Computed values

| formula | system | method | remark | result |
|---|---|---|---|---|
| clean (0001) surface of the β polymorph of Si3N4 | band of the C-C stretch of CH3 bonded to C (mixed with the rock of CH3 bonded to C; the lower in wavenumber of 2 such; one mode per cell) at the reacting site after the step Hf(NEtMe)4 → Hf(NEtMe)3* + NEtMe*, 1.5 nm² cell | PBEsol | the product may have lower forms | mean length of the stretching bonds 1.523 Å |
| hydroxylated α-cristobalite SiO2(101) (single silanols, 4.9 OH/nm²) | band of the antisymmetric Mo-Cl stretch of Cl bonded to Mo (one mode per cell) at the reacting site after the step O-MoCl4* + H2O → O-MoCl3(OH)* + HCl (earlier: MoCl5 binds at O-H and loses Cl as HCl), 1.6 nm² cell | PBEsol | the product may have lower forms | mean length of the stretching bonds 2.266 Å |
| otherwise H-covered Si(110) | band of the Si-Si stretch of SiH3 bonded to Si (mixed with the Ge-Si stretch of SiH2 bonded to Ge and Si; one mode per cell) at the reacting site after the step Si2H6(g) → Si2H5* + H* (at two bonded surface atoms (bare Ge and bare Ge)), 1.3 nm² cell | PBEsol | the product may have lower forms | mean length of the stretching bonds 2.340 Å |
| AlN(10-10), with one NH2 on each top Al and one H on each top N | band of the N-H stretch of weakly hydrogen-bonded NH bonded to Al and Si (one mode per cell) at the reacting site after the step N-H* + SiMe3(NMe2) → N-SiMe3* + HNMe2, 0.9 nm² cell | rev-vdW-DF2 | the product may have lower forms | mean length of the stretching bonds 1.032 Å |
| chlorinated α-Al2O3(0001), with 5.1 terminal Cl and 5.1 bridging OH per nm² | band of the antisymmetric Al-O stretch of OH bonded to three Al (mixed with the skeletal bend at OH bonded to three Al; motion of the slab's own bonds; 7 modes per cell), 1.4 nm² cell | PBEsol | - | mean length of the stretching bonds 1.850 Å |
| (2×1)-reconstructed Ge(100) surface with each dimer capped by one OH and one H and all OH on the same side of the row | band of the Ge-H stretch of GeH bonded to three Ge (one mode per cell) at the reacting site before the step O-H* + MoO2Cl2 → O-MoO2Cl* + HCl, 1.3 nm² cell | r2SCAN+rVV10 | - | mean length of the stretching bonds 1.539 Å; Cartesian force constant between the bond's two atoms (along the bond) 15.2 eV/Å² |
| amorphous InGaZnO4 surface with 6.9 OH groups per nm² | band of the O-H stretch of OH bonded to two Zn (the lower in wavenumber of 2 such; one mode per cell), 1.2 nm² cell | r2SCAN+rVV10 | one small patch, and a learned potential made the glass | mean length of the stretching bonds 0.965 Å; Cartesian force constant between the bond's two atoms (along the bond) 48.8 eV/Å² |
| hydrogen-terminated Si0.5Ge0.5(100) (2×1 reconstruction, one hydrogen atom at each end of every dimer) | band of the Si-H stretch of SiH bonded to three Ge (one mode per cell) at the reacting site before the step Si-H* + HfCl4 → Si-HfCl3* + HCl, 1.2 nm² cell | rev-vdW-DF2 | one random arrangement of the alloy | mean length of the stretching bonds 1.505 Å |